Simulation summary

- L21 MnRh2Ge(110), 6.4 Å thin film: CHGNet 0.3.0 (machine-learned potential) surface energy 0.82 J/m²
- fluorite CdF2(111), 15.8 Å thin film: DFT (r2SCAN) surface energy 0.48 J/m²
- NaLiAl2O4(010) in C2/m, #12, 4.3 Å thin film: SevenNet-l3i5 (machine-learned potential) surface energy 1.72 J/m²
- Ir3Ni2(100) in C2/m, #12, 11.3 Å thin film: DFT (LDA) (remark: doubtful: it includes the strain energy of another functional's geometry) surface energy 3.59 J/m²
- In4GaAs2Bi3 in I-4m2, (100) surface, 4.6 Å film: SevenNet-0 (machine-learned potential) surface energy 0.27 J/m²
- beta-Ga2Se3(010), 11.7 Å thin film: MACE-MPA-0 (machine-learned potential) surface energy 0.27 J/m²
- TiMoCS(11-20) in P-6m2, #187, 8.0 Å thin film: PET-OMat-S (machine-learned potential) surface energy 1.64 J/m²
- NbWSi4 in Cmmm, (100) surface, 6.9 Å film: vdW-DF-cx (remark: doubtful: it includes the strain energy of another functional's geometry) surface energy 2.64 J/m²
- ordered Ta0.5Nb0.5Sb(100) in Imm2, #44, 7.3 Å thin film: DFT (LDA) surface energy 2.03 J/m²
- wurtzite ZnO in P63mc, (10-10) surface, 5.7 Å film: DFT (PBE) surface energy 0.77 J/m²
- baddeleyite-type TiO2 in P21/c, (001) surface, 10.0 Å film: MACE-MPA-0+D3(BJ) (machine-learned potential) surface energy 0.97 J/m² [experiment: TiO2 (rutile, P42/mnm): mean surface energy 2.2 J/m² (surface enthalpy)]
- L12 LaPd3(111), 9.6 Å thin film: DFT (PBEsol) surface energy 1.32 J/m²
- PtNi6(100) in C2/m, #12, 5.0 Å thin film: PET-OMat-S (machine-learned potential) surface energy 2.40 J/m²
- WMoGeSi3(010) in Amm2, #38, 6.8 Å thin film: DFT (PBEsol) surface energy 2.33 J/m²
- AlB2-type MgB2(11-20), 6.2 Å thin film: DFT (PBE) surface energy 2.33 J/m²
- AuCuSn2(001) in Pnnm, #58, 4.4 Å thin film: DFT (PBEsol) (remark: doubtful: it includes the strain energy of another functional's geometry) surface energy 0.83 J/m²
- In5NP3As(010) in Imm2, #44, 8.2 Å thin film: DFT (PBEsol) surface energy 0.65 J/m²
- ordered Ta0.5Nb0.5C(100) in C2/m, #12, 9.0 Å thin film: PET-MAD-S 1.6 (machine-learned potential) surface energy 1.47 J/m²
- PtPdSi2(010) in Pmn21, #31, 16.6 Å thin film: DFT (LDA) surface energy 1.92 J/m²
- ordered TaAs0.5P0.5(010) in Imm2, #44, 3.4 Å thin film: PET-OMAD-S (machine-learned potential) surface energy 2.08 J/m²
- TiNiGe(100) in Pnma, #62, 9.2 Å thin film: DFT (PBE) (remark: doubtful: it includes the strain energy of another functional's geometry) surface energy 2.43 J/m²
- Li2ScInO4 in I-4m2, (100) surface, 6.4 Å film: DFT (r2SCAN) surface energy 0.96 J/m²
- HfTi2N3 in I4/mmm, (110) surface, 4.3 Å film: DFT (PBEsol) surface energy 1.60 J/m²
- InGa2P2As in Imm2, (100) surface, 6.1 Å film: DFT (PBE) surface energy 0.63 J/m²